{"formula": "Ir4Pt", "sg": "Immm", "xc": "r2SCAN", "mean net atomic charge of Ir from Bader analysis [e]": 0.03, "mean net atomic charge of Pt from Bader analysis [e]": -0.14}
{"formula": "triclinic C16H10N4O2", "sg": "P-1, triclinic", "xc": "r²SCAN+SOC", "valence-band spin-splitting energy [meV]": 0.00, "VB spin-splitting coefficient α [eV Å]": 0.00, "spin splitting of the conduction band [meV]": 0.00, "conduction-band spin-splitting coefficient α [eV Å]": 0.00}